{"compound": "Ni2PdPtFe6", "space_group": "P4mm", "system": "(110) face, 5.6-Å-thick slab", "method": "AM05", "electron work function [eV]": 4.35}
{"compound": "AlRu4Nb2Ti", "space_group": "R-3m", "system": "neutral C interstitial (C_i), 32-atom supercell, elemental reference states", "method": "HSE06 hybrid DFT", "remark": "doubtful: it includes the strain energy of another functional's geometry", "E_f [eV]": 0.19}
{"compound": "AsP", "space_group": "R-3m", "system": "two-dimensional crystal, 1 monolayer", "method": "HSE06+D3(BJ)", "remark": "doubtful", "electron affinity χ [eV]": 3.53}
{"compound": "Mg4Pd5Au", "space_group": "P4/mmm", "system": "(101) surface, 12.6 Å film", "method": "r2SCAN+SOC", "electron work function [eV]": 3.82}
{"compound": "BeZnTe2", "space_group": "Pmc21", "system": "neutral Te vacancy (site 1 of 2), 32-atom cell, from the pure elements", "method": "r2SCAN meta-GGA", "E_f [eV]": 3.59}
{"compound": "Zn3Ti3N", "space_group": "Fd-3m", "system": "Hf substituting for Ti (HfTi), 1 in every 12 substituted", "method": "HSE06 hybrid DFT", "electronic DOS in a window of about ±0.4 eV centered on the Fermi energy [states/eV per atom]": 0.505}
{"compound": "nickel metasilicate", "space_group": "C2/c", "method": "r2SCAN+rVV10", "average volume per atom [Å^3/atom]": 10.5}
{"compound": "AlCuCo", "space_group": "P2_1/m", "method": "r2SCAN meta-GGA", "magnetic moment per atom [μB/atom]": 0.57}
{"compound": "Zr2Hf4CN5", "space_group": "C2/m", "system": "As substituting for N (AsN) (site 2 of 3), 1 in every 15 substituted", "method": "r2SCAN meta-GGA", "remark": "doubtful", "substitutional energy [eV]": 4.83}
{"compound": "zinc orthosilicate-II", "system": "W substituting for Si (WSi), 1 in every 4 substituted", "method": "HSE06 hybrid DFT", "remark": "doubtful: it includes the strain energy of another functional's geometry", "substitutional energy [eV]": 5.80}
{"compound": "elemental iron", "space_group": "Fm-3m", "system": "substitutional Ir atom (IrFe), 1 in every 27 substituted", "method": "TM", "electronic DOS in a window of about ±0.4 eV centered on the Fermi energy [states/eV per atom]": 1.267, "spin polarisation near the Fermi level [%]": 11.52, "largest on-site spin moment [μ_B]": 1.154}
{"compound": "Ag2W3", "space_group": "C2/m", "system": "(110) face, 8.4-Å-thick slab", "method": "DFT (PBEsol)", "electronic DOS in a window of about ±0.2 eV centered on the Fermi energy [states/eV per atom]": 0.925}
{"compound": "SnTa4C2As", "space_group": "P-6m2", "system": "Hf substituting for Ta (HfTa) (site 1 of 2), 1 in every 16 substituted", "method": "r2SCAN meta-GGA", "substitutional energy [eV]": -0.94}
{"compound": "HT-PtTiGe", "space_group": "Pnma", "system": "(001) face, 3.7-Å-thick slab", "method": "HSE06 hybrid DFT", "theoretical bandgap energy [eV]": 0.00}
{"compound": "Sn4SbP2", "space_group": "R-3m", "system": "(10-11) face, 3.5-Å-thick slab", "method": "DFT (PBEsol)", "electronic DOS in a window of about ±0.2 eV centered on the Fermi energy [states/eV per atom]": 0.480}
{"compound": "Ru3Ti2Y", "space_group": "P4/mmm", "system": "(110) face, 6.6-Å-thick slab", "method": "r2SCAN meta-GGA", "mean nearest-neighbour (NN) spacing [Å]": 2.616, "z_max − z_min of the slab's atomic positions [Å]": 5.300, "shortest interatomic distance [Å]": 2.524}